The reaction B(C2H5)2* → BH(C2H5)* + C2H4(g) (β-hydride elimination; the group's β H atom goes to the B atom that bore the alkyl) at the two atoms of one dimer (Si-B(C2H5)2 and Si-H) on otherwise H-covered Si(001)-2×1 (2.36 nm² cell) was studied in r2SCAN+rVV10, where its zero-point correction to the reaction energy (to the separated products) equals -0.19 eV.

The reaction Si-N + CH3OH → Si-OCH3 + H-N of one molecule with one Si-N bond in a-Si$_2$N$_2$O (one typical site, r(Si–N) = 1.69 Å, CN of attacked Si = 1 O + 3 N, CN of leaving N = 3 Si, θ(Si–N–Si) = 90°, 156° from the reacting bond) was studied in r2SCAN+rVV10 (remark: a learned potential made the glass; other bonds change too; the attacked bond doesn't fully break), where its zero-point correction to the reaction energy (from the free gas and the empty glass) equals 0.17 eV.

The ligand transfer F* + BI3 → I* + BFI2, which hands I to a top Zn atom (originally bonded to 4 F and 1 O) on fluorinated wz-ZnO(10$\bar{1}$0), 11.9 F nm⁻² (A = 1.34 nm² per surface cell) was studied in r2SCAN+rVV10 (remark: the product has a lower form; the surface is metastable, as it has a lower form), where its zero-point correction to the reaction energy (from the separated reactants to the separated products) equals 0.03 eV.

Within r2SCAN+rVV10, the reaction W-O + H2O → W-OH + H-O of one molecule with one W-O bond in a-WO$_3$ (one scissile bond of 2.06 Å selected for a low-lying transition state, with 6 O around the target W and 2 W around the leaving O, whose other bond is at 105° to it) (remark: a learned potential made the glass; other bonds change too; its cells are open ones, with large voids; the molecule falls apart with no barrier; includes a lasting rearrangement of the glass) is found to have a zero-point correction to the reaction energy (from the free gas and the empty glass) of 0.08 eV.

Within r2SCAN+rVV10, the reaction ZnEt2 → ZnEt* + Et* (dissociative adsorption) on clean copper (100) surface (lateral cell area of 1.01 nm²) is found to have a zero-point correction to the reaction energy (from the separated reactants to the product) of -0.03 eV.

The reaction Cl(g) + H* → HCl(g) (abstraction by a radical) at a surface C atom on 4H-SiC(000$\bar{1}$) surface covered with H atoms (lateral cell size 0.98 nm²) was studied in r2SCAN+rVV10, where its zero-point correction to the reaction energy (from the separated reactants to the separated products) equals -0.11 eV.

The etch step SF4(g) → F (on 3 Mo) + SF3 (near the surface, with no covalent bond to it) (SF4 breaking its S-F bond) on S-deficient monolayer MoS$_2$ lacking one in 16 of the top-layer S atoms (1.40 nm² slab model) was studied in r2SCAN+rVV10 (remark: the path was followed in a higher electronic state), where its zero-point correction to the reaction energy (from the separated reactants to the product) equals -0.06 eV.

Within r2SCAN+rVV10, the reaction O-GaMe2* + OH → O-GaMe(OH)* + Me (ligand's substitution by a radical; following O-H* + GaMe3 → O-GaMe2* + CH4; the grafted Ga is bonded to one O and one OH of the surface) on hydroxylated β-Ga$_2$O$_3$ substrate, (010) face, OH site density 5.8 nm^-2 (terminal) and 5.8 nm^-2 (bridging) (lateral cell area of 1.37 nm²) is found to have a zero-point correction to the reaction energy (from the separated reactants to the separated products) of -0.03 eV.

The reaction La-O + HBr → La-Br + H-O of one molecule with one La-O bond in a-La$_2$O$_3$ (attack on the La of one LaO6 unit, at a 2.36 Å bond selected for a low-lying product, leaving O shared by 3 La at 105° and 114° to that bond) was studied in r2SCAN+rVV10 (remark: a learned potential made the glass; other bonds change too; the molecule falls apart with no barrier; the attacked bond doesn't fully break), where its zero-point correction to the reaction energy (from the free gas and the empty glass) equals 0.16 eV.

Within r2SCAN+rVV10, the reaction Si-O + HF → Si-F + H-O of one molecule with one Si-O bond in a-Na$_2$Si$_2$O$_5$ (at one 1.57 Å bond chosen for a low-energy saddle point, where the Si under attack has 4 O neighbours and the leaving O has 1 Si and 3 Na, its other bonds lying at 99°, 101° and 116° to this one) (remark: a learned potential made the glass; other bonds change too; the molecule falls apart with no barrier; the attacked bond doesn't fully break) is found to have a zero-point correction to the reaction energy (from the free gas and the empty glass) of 0.07 eV.

Within r2SCAN+rVV10, the reaction Ga(CH3)3(g) → Ga(CH3)2* + CH3* (dissociative adsorption) at the two atoms of one dimer (bare Ge and bare Ge) on 2×1-reconstructed Ge(001), otherwise Cl-terminated (lateral cell area of 2.56 nm²) is found to have a zero-point correction to the reaction energy (from the separated reactants to the product) of 0.11 eV.

Within r2SCAN+rVV10, the reaction O-H* + O-SiH(NMe2)2* → (O)2SiH(NMe2)* + HNMe2 (later ligand exchange; following O-H* + SiH(NMe2)3 → O-SiH(NMe2)2* + HNMe2; the grafted Si is bonded to one O of the surface) on hydroxylated α-Al$_2$O$_3$ substrate, (0001) face, bridging OH site density 15.3 nm⁻² (lateral cell area of 1.37 nm²) (remark: other bonds change too) is found to have a zero-point correction to the reaction energy (to the separated products) of 0.03 eV.